Calculated properties

Compound, Space group, System, Method, Remark, Result
rhombohedral AlLaO3, "R-3c, rhombohedral", "Fe_{Al}, total magnetization (μB): 3 for q = +2, 2 for q = +1", DFT-r2SCAN, the spin is unsure; such values missed their lab check, "E_rel (q = +2, from the q = +1 geometry) 0.63 eV; Huang–Rhys factor for lattice relaxation after the charge-state change +1 → +2, evaluated in charge state +2 12; energy of the effective phonon mode at charge +2, 1D configuration coordinate for the +2/+1 transition 39 meV; E_rel (q = +1, from the q = +2 geometry) 0.67 eV; Huang–Rhys factor for lattice relaxation after the charge-state change +2 → +1, evaluated in charge state +1 13; energy of the effective phonon mode at charge +1, 1D configuration coordinate for the +2/+1 transition 41 meV"
CHNH on Al/Ni-terminated NiAl(110) in the presence of preadsorbed Al(CH3) (5.3 × 10¹⁴ cm⁻²), -, supercell area of 0.94 nm², RPBE//rev-vdW-DF2, the same calculation in rev-vdW-DF2 missed its lab check on clean surfaces, "reaction energy to form it from the gases CH4, NH3 and H2 2.49 eV; change in E_ads with respect to the pristine surface (positive = less strongly bound) 0.18 eV"
4H-CSi, "P63mc, hexagonal", "As_{Si}–Mg_{Si}, 4H polytype, charge +1, spin 1, on the hexagonal site of Si and the quasi-cubic site of Si, about Cs symmetry, nucleus: C with 3 Si at 1.84 to 1.85 Å and 1 Mg at 2.11 Å, 3.49 Å from the atom with the most spin, mean of 2 alike", DFT-HSE06, -, carbon-13 contact hyperfine coupling 17.0 MHz; anisotropic ¹³C HFC A_aniso (A∥ = A_iso + 2A_aniso) 17.5 MHz; local spin population from Voronoi analysis 0.371 electrons; site-projected net spin of s character (PAW sphere) 0.011 electrons; net p-electron spin within the atom's projector augmented-wave sphere 0.206 electrons
"SiFI(ads) → SiF(ads) + I(ads) on HfSi(210) (Si termination, b < c < a setting)", -, -, harmonic transition-state theory on r2SCAN+rVV10//rev-vdW-DF2, the same calculation in rev-vdW-DF2 missed its lab check on barriers, "200 °C forward rate constant, log10(k/s⁻¹) 7.8; 300 °C forward rate constant, log10(k/s⁻¹) 8.7; 400 °C forward rate constant, log10(k/s⁻¹) 9.4; log10 of the reverse rate constant in s⁻¹ at 300 °C, per site at unit coverages 9.4"
"phenol adsorbed on bare Si(100), with buckled dimers (p(2×2))", -, "adsorbed as the whole molecule, 0.85 per square nanometre", r2SCAN+rVV10, -, largest Δr(C–C) upon adsorption 0.186 Å; maximum change in C–H bond length upon adsorption 0.011 Å
zircon (O4SiZr), -, "N_{O}–Y_{Zr}, lowest-energy configuration for each charge state", DD-r2SCAN, the pair may not be bound; not checked against measurements, "relaxation volume for q = -2, EF at the VBM 12.3 Å^3; charge-state -2 relaxation volume, Fermi level pinned to the conduction band edge 3.7 Å^3; ∂E^f/∂ε_biax, (001) plane, tensile ε > 0, q = -2, EF = VBM -199 meV/%; strain derivative of the defect formation energy for uniaxial stress along [100] (tensile strain positive), charge state -2, EF at the VBM, minimum over defect orientations -98 meV/%; upper limit over orientations of the formation energy vs. tensile strain slope, uniaxial stress along [100], charge -2, Fermi energy at the valence band edge -92 meV/%"
diffusion of silicon along the Σ3 (111)[1-10] symmetrical tilt grain boundary in face-centered cubic aluminum, -, -, RPBE, the same calculation in r2SCAN missed its lab check, Si_Al–V_Al pair migration barrier along [1-10] 0.51 eV; Si_Al–V_Al pair migration barrier along [11-2] 0.51 eV; diffusion barrier of the Si interstitial or interstitialcy along [1-10] 0.20 eV; diffusion barrier of the Si interstitial or interstitialcy along [11-2] 0.20 eV
the aqueous cleavage of the Si-C bond of Si(OH)3-CH3 (a cluster model of a low-k organosilicate) by HF2⁻, -, "6 further explicit waters, etchant at 1 mol/L, associative path", PBE0-D3(BJ)/SMD//B3LYP-D4, this method missed its lab check; the change with temperature is unreliable, "log10 k (Eyring, per bond, k in s⁻¹, 80 °C, 1 M etchant) -11.4"
NbAl3, I4/mmm, "P trapped at a vacancy of Al, the lowest of the inequivalent Al sites", DFT-r2SCAN, not checked against measurements; includes the vacancy's move to another kind of site, common logarithm of the vacancy content per matrix atom that puts half of the P in P–vacancy complexes at 100 °C -79.6; common logarithm of the vacancy content per matrix atom that puts half of the P in P–vacancy complexes at 400 °C -44.4; common logarithm of the vacancy content per matrix atom that puts half of the P in P–vacancy complexes at 800 °C -28.1
H-covered InN(000-1), -, "reaction Mg(C5H5)2(g) + H* → MgC5H5* + C5H6(g) (exchange with a surface group; the molecule's C atom bonds to the surface group's H atom, and the rest of the molecule stays on the surface) at a surface N atom, H on three top atoms in four, 1.30 nm² cell", r2SCAN+rVV10, not checked against measurements; a lower path may exist; the saddle may be that of another motion, "activation barrier relative to the adsorbed state 1.44 eV; saddle-point energy relative to the separated reactants 0.33 eV; activation energy of the reverse reaction starting from the adsorbed products 0.11 eV; overall activation energy, largest rise from any state to a later one, with desorption included 1.44 eV"
hydroxylated α-cristobalite SiO2(101) with 4.9 single silanols per nm², -, "etch step (*NH)(*O)2SiF + HF(g) + NH3(g) → (*O)2SiF2···*NH2 + NH3(g) (HF adding across the Si-N back bond, with NH3 as the proton's relay; NH in place of one of the site's O neighbours), 1.63 nm² supercell", ωB97M-V//r2SCAN+rVV10, not checked against measurements; a proton is already shared or passed in the adsorbed state, initial-state coadsorption energy E_coads for both molecules (negative values indicate binding) -1.37 eV
Al2La, Fd-3m, interstitial C next to a vacancy of Al, LAK + defect scattering theory, not checked against measurements; probably only metastable against splitting into two defects, Δρ0/c in the dilute limit 52.0 μΩ cm per at.%
ferroelectric o-phase (Pca21) ZrO2 (001) layer between two grounded Mo (110) contacts, -, "8 cation planes thick, bcc Mo strained to fit the film, abrupt single-domain model, polarization counted from cubic fluorite, with 1/2 N added for each outermost cation at its top interface, polarized away from the top interface", r2SCAN+rVV10, not checked against measurements; includes any change in the interface's reconstruction, "excess-N formation energy E_f relative to the stoichiometric interface (μN from N2 at 0 K, uncorrected) -2.05 eV per N added"
O on N's site with added H near the interface of Si3N4 on the polar faces of GaN, -, "1.4 Å inside GaN from interface 1, Si3N4/GaN on the (0001) Ga face", HISS, one site in one model; one charge is only metastable; includes a wider rearrangement of the stack; its depth differs with its charge; the same calculation in HSE06 missed its lab check, Fermi level position above the GaN VBM where the stable charge state changes between +2 and +1 4.99 eV
gas-phase dissociative electron attachment e⁻ + SnMe2(tBu) → SnMe(tBu)⁻ + CH3, -, -, CCSD(T)//ωB97X-D3(BJ), not checked against measurements, reaction threshold energy from thermochemistry at 0 K 0.77 eV
supported 5-atom Rh cluster on hydroxylated m-HfO2(-111) bearing 2.3 terminal and 2.3 bridging OH groups per square nanometre, -, energetically preferred flat adsorption geometry, r2SCAN+rVV10, -, "minimum intra-cluster Rh-Rh bond length 2.35 Å; d_min to surface O 2.11 Å; total Bader charge of the cluster 0.20 e; net Hirshfeld spin moment of the cluster 4.8 Bohr magnetons; binding energy of the cluster to the surface, relative to the free cluster in the same frozen geometry (positive if bound) 5.77 eV"
reaction RuCl2(CO)3* + Zn* → RuCl(CO)3* + ZnCl* on Ru(0001) precovered with 15.7 Zn per nm², -, supercell area of 1.59 nm², harmonic transition-state theory on r2SCAN+rVV10//rev-vdW-DF2, "the same calculation in rev-vdW-DF2 missed its lab check on clean surfaces' barriers; it may split as it lands; may be too fast, as any rise to the separated fragments isn't counted", "log10 of the forward rate constant in s⁻¹ at 200 °C, per site at unit coverages 13.0; log10 of the forward rate constant in s⁻¹ at 300 °C, per site at unit coverages 13.1; log10 of the forward rate constant in s⁻¹ at 400 °C, per site at unit coverages 13.1"
bare InP(110), -, "C atom (in CH3; bonded to 3 H, and to In of the surface) of the adsorbed product of the step InMe3 → InMe2* + Me*, coverage 0.68 per nm²", r2SCAN ΔSCF on r2SCAN+rVV10 geometries, not checked against measurements; the product may have lower forms, C 1s core-level shift relative to C bonded to 3 H and In in gas-phase InMe3 -1.52 eV; initial-state C 1s binding energy shift vs. C bonded to 3 H and In in gas-phase InMe3 0.31 eV; final-state (screening) part of the C 1s shift relative to C bonded to 3 H and In in gaseous InMe3 -1.83 eV
amorphous In-Ga-Zn oxide (In:Ga:Zn = 10:1:1), -, "O atom (bonded to 2 In, 1 Ga and 1 Zn; 3.59 Å from the defect) at an O vacancy (charge 0; the missing O was bonded to 2 In and 1 Ga; nearest metals Ga at 1.5 Å, In at 1.6 Å, In at 2.3 Å, In at 3.2 Å and In at 3.5 Å)", HSE06 on r2SCAN geometries, such values missed their lab check; a learned potential made the glass, ¹⁷O quadrupole coupling constant (C_Q) 3.70 MHz
Al3Sc, Pm-3m, "randomly placed S atoms on Al sites, 2.9 per 100 lattice sites, or 4% of the Al sites", DFT-PBEsol, -, shortest S–S distance 3.09 Å; shortest S–Sc distance 2.65 Å; shortest S–Al distance 2.51 Å; shortest Sc–Sc distance 3.59 Å; shortest Sc–Al distance 2.76 Å; shortest Al–Al distance 2.73 Å
gaseous Zr(NMe2)3(OSiH3), -, name: tris(dimethylamido)(siloxo)zirconium, ωB97M-V//ωB97X-D3(BJ), not checked against measurements, vertical ionization potential 7.96 eV; AIE 7.08 eV
NbSi2, "P6222, hexagonal", "vacancy-mediated migration of osmium, substituting for Nb, as a complex with a vacant Nb site", optB86b-vdW on r2SCAN geometries, not checked against measurements; an upper bound; activation energies built on it missed their lab check, "migration energy along [001] 5.06 eV; upper limit on the migration energy for diffusion in all three dimensions 5.37 eV; highest transition-state energy among the impurity hops, referenced to the ground-state impurity–vacancy complex 4.46 eV"
oxidative addition reaction Pt(CH2CHCH2)2 + HBr → PtH(CH2CHCH2)2Br in the gas phase, -, -, PW6B95-D3(BJ)//ωB97X-D3(BJ), the same calculation in ωB97M-V missed its lab check on activation energies, enthalpy barrier at 298 K with respect to the free reactants on the singlet potential energy surface 55.0 kJ/mol
isolated Sb adatom on W(110), -, -, transition-state theory on r2SCAN+rVV10, this method missed its lab check on barriers, single-path hopping rate in the most favorable direction at 25 °C 5.9 s⁻¹; single-path hopping rate in the most favorable direction at 100 °C 1200 s⁻¹; single-path hopping rate in the most favorable direction at 250 °C 540000 s⁻¹; single-path hopping rate in the most favorable direction at 400 °C 1.6e+07 s⁻¹